compound	space group	case	theory	remark	result
aqueous equilibrium H2P2O7²⁻ ⇌ HP2O7³⁻ + H⁺	-	ligand, in any protonation state: pyrophosphate	ωB97M-V/SMD//B3LYP-D4 with 12 explicit outer waters	the method's mean absolute error on like measurements is 1.1 log units	ionisation constant pKa at 25 °C 6.2; ΔG° of reaction at 25 °C 35.4 kJ mol⁻¹
adsorbed CH3NC(CH3)NCH2 on Ru(10-15)	-	-	RPBE//rev-vdW-DF2	the same calculation in rev-vdW-DF2 missed its lab check	adsorbate binding energy (negative = attractive) -2.32 eV; ΔE_form with CH4, NH3 and H2 gases as the energy reference 4.47 eV
α-cristobalite SiO2(101) with 4.9 single silanols per nm²	-	surface O atom (bonded to Si, and to Si of the adsorbate; 0.1 Å above the adsorbate-free surface's top heavy atom) beside the adsorbed product of the step O-H* + SiMe3(OEt) → O-SiMe2(OEt)* + CH4, coverage 0.61 per nm²	r²SCAN ΔSCF on r²SCAN+rVV10 geometries	its lab check passed, but had no case like this; the product may have lower forms	O 1s binding energy (referenced to the vacuum level of the adsorbate-free surface, calibrated to one measured line) 537.95 eV; O 1s chemical shift referenced to the substrate's own O 1s line -0.02 eV; O 1s CLS in the initial-state approximation, relative to the substrate peak -0.05 eV; O 1s final-state shift vs. the substrate line 0.03 eV
AlF2I* on γ-TiAl(110) with Al termination	-	-	detailed balance with unit sticking on r²SCAN+rVV10//rev-vdW-DF2	the same calculation in rev-vdW-DF2 missed its lab check on binding energies; the slab's lower magnetic state isn't used	log₁₀ of the desorption rate coefficient in s⁻¹ at 200 °C -8.8; log₁₀ of the desorption rate coefficient in s⁻¹ at 300 °C -4.2; log₁₀ of the desorption rate coefficient in s⁻¹ at 400 °C -1.1
TiCl4(ads) on bare monoclinic-phase WO3(001)	-	0.92 intact molecules per nm²	ωB97M-V//r²SCAN+rVV10	not checked against measurements	electronic adsorption energy ΔE_ads, exothermic negative -1.06 eV
Mn substituting for Ru at the Σ3 (112)[1-10] symmetric tilt grain boundary in CsCl-type RuAl	-	substituting for Ru 1.3 Å from the boundary plane, one solute atom per 0.87 nm²	r2SCAN	not checked against measurements; the host has moments that may be an artifact	E_seg relative to a substitutional site in bulk RuAl (negative if bound) -0.29 eV
wurtzite GaN with Mg on 16.7% of the cation sites and Zr on 16.7% of the cation sites	-	(0001) film at 0% biaxial strain, one quasi-random Ga32Mg8Zr8N48 cell	r2SCAN	the same calculation in HSE06 missed its lab check	computed band-gap energy (counting any defect levels) 2.1 eV
P at the Σ3 (111)[1-10] symmetric tilt grain boundary in fcc Ir	-	one solute atom per 0.77 nm²	PBEsol	the same calculation in r2SCAN missed its lab check	solute binding energy at the most stable site relative to a substitutional site in bulk Ir, negative if bound -0.20 eV
β-silicon nitride	P63/m	Zn interstitial (Zn(i)), defects of charge +2 at 1×10²⁰ cm⁻³, no scattering by free electrons or holes, mean over crystal directions	r²SCAN + T-matrix and Boltzmann transport	this method missed its lab check on dopants that give free carriers; the defect's scattering is probably a little low; this method makes the pure crystal's conductivity far too high; rough, as an atom is too loosely held to be harmonic	phononic thermal conductivity k_ph at 200 K 194 W/m-K; phononic thermal conductivity k_ph at 400 K 96.8 W/m-K; phononic thermal conductivity k_ph at 600 K 63.7 W/m-K
HfO2	Pca21	vacancy of Hf, net spin 0 μB at charge 0 and 1 μB at charge -1	DD-r²SCAN	the same atoms are lower as another defect; a lower electronic state was found; such values missed their lab check	vertical luminescence energy for conduction-band electron capture, initial defect charge 0 0.66 eV; vertical photoionization energy for hole emission from charge state 0 6.21 eV
amorphous mixed oxide of indium, gallium and zinc in the atomic proportions 1:4:1	-	H atom (neighbours Ga at 1.62 Å (which has 3 O), Ga at 1.81 Å (4 O); nearest O at 2.55 and 2.64 Å; H at 2.25 Å) at an O vacancy holding two H (charge +1; as two H on metals; the missing O was bonded to 3 Ga and 1 Zn; nearest metals Ga at 1.8 Å, Ga at 2.0 Å, Ga at 2.4 Å, Zn at 2.5 Å and Ga at 3.5 Å)	LAK on r²SCAN geometries	a learned potential made the glass; the structure isn't a minimum in HSE06; this form is never the stable one in HSE06	s-orbital spin population in the atom's PAW sphere 0.007 electrons
aqueous reaction Si(NHSiH3)2(OH)-NHSiH3 + HF + CH3COOH (Si–N cleavage, silicon nitride cluster model)	-	microsolvated by 3 additional H2O, c(preassociated etchant) = 1 mol/L, associative path	r²SCAN-D4/SMD//B3LYP-D4	this method missed its lab check; ωB97M-V's Si-N barriers are far below those from measured etch rates	Gibbs free energy barrier at 25 °C (largest rise from the reactants or any preceding minimum) 32.9 kJ mol⁻¹; log₁₀(k_TST/s⁻¹) per bond (25 °C, [preassociated etchant] = 1 M) 7.0
clean (111) surface of copper in comparison with amorphous SiO2 bearing 4.1 OH per square nanometer	-	initial uptake of trichloro(cyclopentadienyl)hafnium after the inhibitor butanethiol (100 Pa; a layer with a one-molecule gap in each cell wherever it stays), partial pressure of the precursor: 10 Pa	transition-state theory on r²SCAN+rVV10 (no better than guessing on published processes)	this method missed its lab check on sticking probabilities; first steps on ideal surfaces, not a film's selectivity; one patch of a glass that a learned potential made; the limits are for a further step that takes 1 s or no time; the slab has a lower form; this approach missed its lab check on selectivity; uptake on SiO2 may be too low	lower limit of log10 of the uptake-rate ratio Cu(111)/SiO2 at 150 °C -27.6; lower limit of log10 of the uptake-rate ratio Cu(111)/SiO2 at 250 °C -23.9; upper bound for the uptake rate on Cu(111) relative to that on SiO2, as log10, at 150 °C -19.6; upper bound for the uptake rate on Cu(111) relative to that on SiO2, as log10, at 250 °C -15.6
non-polar orthorhombic (Pbcn) HfO2 with Si on 6.25% of the cation sites, with the dopants filling adjacent cation planes in turn, normal to the polar phase's b axis	-	unstrained Hf30Si2O64 supercell	r2SCAN	not checked against measurements	computed band-gap energy (counting any defect levels) 4.9 eV
the aqueous cleavage of the Si-O bond of Si(OSiH3)2F-OSiH3 (a cluster model of SiO2) by H2O2 (keeping its O-O bond)	-	3 further explicit waters, etchant at 1 mol/L, associative path	B3LYP-D4/C-PCM	this method missed its lab check	increase in Gibbs energy at 25 °C across the pair of points setting the barrier in ωB97M-V 83.7 kJ mol⁻¹
HfGa2	I41/amd	after r2SCAN structural relaxation	HSE06 + Boltzmann transport with a constant mean free path	not checked against measurements	orbital MR (B ⊥ I, Bλ = 100 T nm, three-axis average) 2.9 %; orbital MR (B ⊥ I, Bλ = 1000 T nm, three-axis average) 55 %; longitudinal orbital magnetoresistance Δρ/ρ at Bℓ = 100 T nm, averaged over three axes 1.4 %; longitudinal orbital magnetoresistance Δρ/ρ at Bℓ = 1000 T nm, averaged over three axes 26 %
amorphous In-Zn oxide (In:Zn = 2:1)	-	O atom (bonded to 2 In and 2 Zn at 1.91 to 2.17 Å), defect-free, quenched sample 1	HSE06 on r²SCAN geometries	such values missed their lab check; a learned potential made the glass	electric quadrupole coupling constant C_Q of the O-17 nucleus -1.51 MHz
bare (10-10) face of AlN	-	N atom (bonded to N, and to Al of the surface) of intact adsorbed N2, coverage 1.08 × 10¹⁴ cm⁻²	r²SCAN+rVV10	-	length of the N–N bond 1.09 Å; N(adsorbate)-Al(surface) bond distance 2.13 Å; height above the topmost non-hydrogen atom of the adsorbate-free surface 1.9 Å
gas-phase reaction InCl2(Me-amd) → InCl(Me-amd) + Cl	-	Me-amd: N,N'-dimethylacetamidinato	r²SCAN-D4//PBE0-D3(BJ)	not checked against measurements	bond dissociation enthalpy, ΔH_298 387.2 kJ mol⁻¹
polar orthorhombic Hf0.5Zr0.5O2 (space group 29) with cation-site Gd at 6.25% and compensating O vacancies on 1.56% of the O sublattice	-	(001) thin film under -1% biaxial strain, one quasirandom Hf15Zr15Gd2O63 supercell	LDA	not checked against measurements	mean strain-clamped static permittivity, electronic plus ionic 22.4; static dielectric constant perpendicular to the film plane at constant strain 24.3; mean electronic dielectric constant 5.27; static dielectric constant along the long a axis at fixed strain 19.4; static dielectric tensor component ε_22 at constant strain 23.6; κ along the polar axis c (static, fixed strain) 24.3
anatase titanium dioxide	-	substitutional Fe on the Ti site (Fe(Ti)), charge -1, spin 5/2, about D2d symmetry, nucleus: O with 2 Ti at 1.88 to 1.95 Å and 1 Fe at 1.98 Å, 1.98 Å from the atom with the most spin, mean of 4 alike	HSE06	-	atomic p spin population ρ_p (PAW sphere) 0.071 electrons
clean amorphous InGaZnO4	-	surface O atom (bonded to 2 Zn, and to C of the adsorbate; 0.8 Å below the adsorbate-free surface's top heavy atom) beside intact adsorbed hexafluorobutadiene, coverage 0.86 × 10¹⁴ cm⁻²	r²SCAN on r²SCAN+rVV10 geometries	one small patch, and a learned potential made the glass; a bond of the surface opens	atoms-in-molecules (AIM) charge on O in the ground state -1.22 e; q_Bader(O) with the core hole (hole charge included) -0.73 e
slab model of the monoclinic Hf0.5Zr0.5O2 (001) surface (P21/c, free-standing, 6 cation layers)	-	alternating planes of hafnium and zirconium, uptake of 1 NH3 per 27 Å² cell on each face	HSE06 on r²SCAN+rVV10 geometries	this method missed its lab check; sensitive to the arrangement of H; the k-mesh can miss a band edge	ionization energy (IE) from the bulk VBM to the higher of the two faces' vacuum levels 7.29 eV; ionisation potential from the bulk valence band maximum at the lower-vacuum-level face 7.13 eV
reaction TaCl5(g) + 9/2 SiH3N(CH3)2(g) → TaSi2(s) + 9/2 CH3NCH2(g) + 5/2 SiCl2(g) + 9 H2(g)	-	-	optB88-vdW//rev-vdW-DF2	this method missed its lab check, putting depositions too far uphill	E_elec(products) − E_elec(reactants) 8.92 eV; ΔG_rxn (200 °C, each gas at 1 bar) 1.33 eV; ΔG_rxn (300 °C, each gas at 1 bar) 0.00 eV; ΔG_rxn (400 °C, each gas at 1 bar) -1.35 eV